## Y6C2O3N in C2/m
r2SCAN meta-GGA results
Fermi-level DOS projected onto Y 4d orbitals (per eV per Y atom): 0.24
Fermi-level DOS projected onto C 2p orbitals (per eV per C atom): 0.055
Fermi-level DOS projected onto O 2p orbitals (per eV per O atom): 0.028
Fermi-level DOS projected onto N 2p orbitals (per eV per N atom): 0.030